Calculated properties

According to r²SCAN+rVV10, Al$_{0.67}$Sc$_{0.33}$N:Mg,Si (2.08 and 2.08 cat%, respectively), layered hexagonal structure with the layers fixed flat (unstressed, disorder represented by a single Al$_{30}$Sc$_{16}$SiMgN$_{48}$ quasirandom cell) has an ECN(Al) of 4.6, an average bond length l$_{av}$ of Al of 1.977 Å, an ECN(Sc) of 4.9, an average bond length l$_{av}$ of Sc of 2.109 Å, an ECN(Mg) of 4.6 and an average bond length l$_{av}$ of Mg of 2.111 Å. At the r²SCAN+rVV10 level, AlN:Sr,Si (4.17 and 4.17 cat%, respectively), layered hexagonal structure with the layers fixed flat (unstressed, disorder represented by a single Al$_{44}$Sr$_{2}$Si$_{2}$N$_{48}$ quasirandom cell) shows an ECN(Al) of 4.5, an average bond length l$_{av}$ of Al of 1.949 Å, an ECN(Sr) of 5.0, an average bond length l$_{av}$ of Sr of 2.282 Å, an ECN(Si) of 4.6 and an average bond length l$_{av}$ of Si of 1.863 Å. According to r²SCAN+rVV10, AlN:In,Lu (4.17 and 4.17 cat%, respectively), layered hexagonal structure with the layers fixed flat (unstressed, disorder represented by a single Al$_{44}$In$_{2}$Lu$_{2}$N$_{48}$ quasirandom cell) has an ECN(Al) of 4.6, an average bond length l$_{av}$ of Al of 1.952 Å, an ECN(In) of 4.9, an average bond length l$_{av}$ of In of 2.143 Å, an ECN(Lu) of 4.9 and an average bond length l$_{av}$ of Lu of 2.159 Å. At the r²SCAN+rVV10 level, zinc blende AlN with Si on 8.33% of the cation sites and C on 8.33% of the anion sites (stress-free, one quasi-random Al44Si4C4N44 cell) shows an ECN(Al) of 4.0, an average bond length l$_{av}$ of Al of 1.897 Å, an ECN(Si) of 4.0, an average bond length l$_{av}$ of Si of 1.814 Å, an ECN(C) of 3.9 and an average bond length l$_{av}$ of C of 1.883 Å. According to r²SCAN+rVV10, calcium and silicon co-doped Al$_{0.67}$Sc$_{0.33}$N, rocksalt phase, at 8.33% and 8.33% of the cation sites, respectively (unstressed, disorder represented by a single Al$_{24}$Sc$_{16}$Si$_{4}$Ca$_{4}$N$_{48}$ quasirandom cell) has an ECN(Al) of 5.5, an average bond length l$_{av}$ of Al of 2.058 Å, an ECN(Sc) of 5.7, an average bond length l$_{av}$ of Sc of 2.183 Å, an ECN(Ca) of 5.7 and an average bond length l$_{av}$ of Ca of 2.289 Å. At the r²SCAN+rVV10 level, Be/Ti co-doped zinc-blende AlN (4.17% Be and 4.17% Ti, as fractions of cation sites) (unstressed, disorder represented by a single Al$_{44}$Be$_{2}$Ti$_{2}$N$_{48}$ quasirandom cell) shows an ECN(Al) of 4.0, an average bond length l$_{av}$ of Al of 1.889 Å, an ECN(Ti) of 4.0, an average bond length l$_{av}$ of Ti of 1.911 Å, an ECN(Be) of 3.8 and an average bond length l$_{av}$ of Be of 1.827 Å. At the r²SCAN+rVV10 level, Zn/Hf co-doped zinc-blende Al$_{0.75}$Sc$_{0.25}$N (4.17% Zn and 4.17% Hf, as fractions of cation sites) (unstressed, disorder represented by a single Al$_{32}$Sc$_{12}$Hf$_{2}$Zn$_{2}$N$_{48}$ quasirandom cell) shows an ECN(Al) of 4.0, an average bond length l$_{av}$ of Al of 1.909 Å, an ECN(Sc) of 4.0, an average bond length l$_{av}$ of Sc of 2.067 Å, an ECN(Zn) of 4.0 and an average bond length l$_{av}$ of Zn of 2.030 Å. According to r²SCAN+rVV10, cubic rocksalt (B1) AlN with 8.33% iron substitution on the cation sublattice (unstressed, disorder represented by a single Al$_{44}$Fe$_{4}$N$_{48}$ quasirandom cell) (remark: an electronic state is unsure) has an ECN(Al) of 6.0, an average bond length l$_{av}$ of Al of 2.022 Å, an ECN(Fe) of 6.0, an average bond length l$_{av}$ of Fe of 2.084 Å, an ECN(N) of 6.0 and an average bond length l$_{av}$ of N of 2.027 Å. At the r²SCAN+rVV10 level, (Zn, O)-codoped zb-Al$_{0.67}$Sc$_{0.33}$N (Zn on 8.33% of cation sites, O on 8.33% of anion sites) (unstressed, disorder represented by a single Al$_{28}$Sc$_{16}$Zn$_{4}$N$_{44}$O$_{4}$ quasirandom cell) shows an ECN(Al) of 4.0, an average bond length l$_{av}$ of Al of 1.908 Å, an ECN(Sc) of 4.0, an average bond length l$_{av}$ of Sc of 2.061 Å, an ECN(Zn) of 3.8 and an average bond length l$_{av}$ of Zn of 2.018 Å. At the r²SCAN+rVV10 level, tetragonal (P42/nmc) Hf0.5Zr0.5O2 with Al on 12.5% of the cation sites and Mo on 6.25% of the cation sites (stress-free, one quasi-random Hf13Zr13Al4Mo2O64 cell) (remark: the tetragonal cell is distorted, and is tetragonal only on average) shows an ECN(Al) of 4.5, an average bond length l$_{av}$ of Al of 1.851 Å, an ECN(Hf) of 6.4, an average bond length l$_{av}$ of Hf of 2.123 Å, an ECN(Zr) of 6.3 and an average bond length l$_{av}$ of Zr of 2.131 Å. At the r²SCAN+rVV10 level, Ga/La co-doped zinc-blende AlN (8.33% Ga and 8.33% La, as fractions of cation sites) (unstressed, disorder represented by a single Al$_{40}$Ga$_{4}$La$_{4}$N$_{48}$ quasirandom cell) shows an ECN(Al) of 4.0, an average bond length l$_{av}$ of Al of 1.904 Å, an ECN(La) of 4.0, an average bond length l$_{av}$ of La of 2.302 Å, an ECN(Ga) of 4.0 and an average bond length l$_{av}$ of Ga of 1.965 Å.